DFT results

reaction Al(CH3CH(CH2)CH3)2(Cp)* → Al(CH3CH(CH2)CH3)(Cp)* + CH3CH(CH2)CH3* on Al-terminated γ-TiAl(110) by RPBE//rev-vdW-DF2 (remark: this method puts whole depositions too far uphill) => reaction energy for separately adsorbed reactants and products -0.81 eV
bixbyite In₂O₃ [Ia3̄], Hᵢ diffusion, path: the lowest for long-range travel, charge +1 by HSE06 (remark: not checked against measurements) => lowest eigenvalue of the saddle-point elastic dipole tensor relative to the orientation-averaged ground state (positive for lattice expansion) -1.5 eV, intermediate principal value of the saddle-point elastic dipole tensor relative to the orientation-averaged ground state (positive = expansive) 1.4 eV, highest principal value of the activation elastic dipole tensor (saddle point minus orientation-averaged ground state, positive for expansion) 5.4 eV